Compound; System; Theory; Remark; Result
H-MoSTe-on-MoSe2 bilayer (AbA CbC, upper layer S-Mo-Te from the interface outward); registry given bottom first, anions in caps, strained to a shared lattice constant a; optB86b-vdW; not checked against measurements; "electrostatic potential difference (vacuum above minus vacuum below) 1330.8 mV; rigid-layer shear mode frequency 16.0 cm^-1; interlayer breathing mode of rigid layers 27.7 cm^-1"
monolayer PtSe2 on monolayer GaSe in antiparallel AbbA CbA stacking; registry given bottom first, anions in caps, strained to a shared lattice constant a; optB86b-vdW; not checked against measurements; "electrostatic potential difference (vacuum above minus vacuum below) -213.6 mV; rigid-layer shear mode frequency 16.4 cm^-1; interlayer breathing mode of rigid layers 23.0 cm^-1"
5-layer stack of BN in Ab Bc Ab Bc Ab stacking; site letters run upward through the stack, cations lowercase and anions uppercase; HSE06-D3(BJ) on r²SCAN+rVV10 geometries; not checked against measurements; "electrostatic potential difference (vacuum above minus vacuum below) 0.0 mV; P_2D (out of plane, positive upward) 0.000 pC/m"
parallel bilayer of GaSe-type AlS on H-MoTe2 midway between AbA BccB and AbA CaaC stacking; registry given bottom first, anions in caps, strained to a shared lattice constant a; optB86b-vdW; not checked against measurements; electrostatic potential difference (vacuum above minus vacuum below) 48.1 mV
an antiparallel bilayer of PtSe2 in AbC AcB stacking; under a vertical pressure of 4 GPa, sites lettered from the bottom, anions in capitals; optB86b-vdW; not checked against measurements; "electrostatic potential difference (vacuum above minus vacuum below) 121.6 mV; rigid-layer shear mode frequency 26.3 cm^-1; interlayer breathing mode of rigid layers 45.6 cm^-1; average electrostatic potential at the top-layer atoms relative to the bottom-layer atoms 104.5 mV"
antiparallel HfSe2 homobilayer with the stacking sequence AbC AcB; -2% in-plane biaxial strain, sites labeled bottom to top, uppercase for anions and lowercase for cations; rev-vdW-DF2; "not checked against measurements; rough, as the gap is nearly or fully closed"; "electrostatic potential difference (vacuum above minus vacuum below) 94.2 mV; rigid-layer shear mode frequency 11.8 cm^-1; interlayer breathing mode of rigid layers 27.5 cm^-1; average electrostatic potential at the top-layer atoms relative to the bottom-layer atoms 80.7 mV"
Janus WSSe (Se-W-S from bottom to top) on monolayer WSe2 with AbA CaC stacking; registry given bottom first, anions in caps, strained to a shared lattice constant a; optB86b-vdW; not checked against measurements; "electrostatic potential difference (vacuum above minus vacuum below) -673.2 mV; rigid-layer shear mode frequency 14.8 cm^-1; interlayer breathing mode of rigid layers 25.5 cm^-1"
antiparallel bilayer of SnSe2 on HfSe2 midway between AbC AcB and AbC BaC stacking; registry given bottom first, anions in caps, strained to a shared lattice constant a; HSE06-D3(BJ) on r²SCAN+rVV10 geometries; not checked against measurements; electrostatic potential difference (vacuum above minus vacuum below) -7.3 mV
bilayer α-In2Se3 with oppositely polarized layers (tetrahedral sides inward) in AcBbA BcCaB registry; out-of-plane pressure of 2 GPa, stacking labeled bottom to top, anions in uppercase; optB86b-vdW; "not checked against measurements; a layer's own planes slip at some shifts, so it may keep its form only by symmetry"; "electrostatic potential difference (vacuum above minus vacuum below) -16.5 mV; rigid-layer shear mode frequency 17.7 cm^-1; interlayer breathing mode of rigid layers 31.1 cm^-1; average electrostatic potential at the top-layer atoms relative to the bottom-layer atoms -16.3 mV"
Janus WSSe homobilayer with atomic sequence S-W-Se-Se-W-S and stacking sequence AbA BcB from bottom to top; site letters run upward through the stack, cations lowercase and anions uppercase; HSE06-D3(BJ) on r²SCAN+rVV10 geometries; not checked against measurements; electrostatic potential difference (vacuum above minus vacuum below) -33.1 mV
an antiparallel bilayer of SnS2 on H-MoTe2 in AbA BaC stacking; sites lettered from the bottom, anions in capitals, strained to a common lattice; HSE06-D3(BJ) on r²SCAN+rVV10 geometries; not checked against measurements; electrostatic potential difference (vacuum above minus vacuum below) -71.6 mV
bilayer of H-MoSTe (Te-Mo-S from the bottom) on WSe2 midway between AbA BaB and AbA CbC stacking; registry given bottom first, anions in caps, strained to a shared lattice constant a; HSE06-D3(BJ) on r²SCAN+rVV10 geometries; not checked against measurements; electrostatic potential difference (vacuum above minus vacuum below) -1535.2 mV
single-layer ZrSe2 stacked on single-layer GaSe in the parallel AbbA CaB arrangement; registry given bottom first, anions in caps, strained to a shared lattice constant a; optB86b-vdW; not checked against measurements; "electrostatic potential difference (vacuum above minus vacuum below) 12.9 mV; rigid-layer shear mode frequency 11.3 cm^-1; interlayer breathing mode of rigid layers 27.5 cm^-1"
a bilayer of WSSe (Se-W-S from the bottom) on MoSSe (Se-Mo-S from the bottom) midway between AbA BaB and AbA CbC stacking; sites lettered from the bottom, anions in capitals, strained to a common lattice; optB86b-vdW; not checked against measurements; electrostatic potential difference (vacuum above minus vacuum below) -1350.1 mV
parallel two-layer stack with HfS2 (AbC) below and SnS2 (BcA) above; registry given bottom first, anions in caps, strained to a shared lattice constant a; optB86b-vdW; not checked against measurements; "electrostatic potential difference (vacuum above minus vacuum below) -72.2 mV; rigid-layer shear mode frequency 13.4 cm^-1; interlayer breathing mode of rigid layers 31.7 cm^-1"
bilayer of α-In2Se3-type Ga2S3 (fourfold side down) midway between AbBcA BcCaB and AbBcA CaAbC stacking; site letters run upward through the stack, cations lowercase and anions uppercase; optB86b-vdW; not checked against measurements; electrostatic potential difference (vacuum above minus vacuum below) -2792.6 mV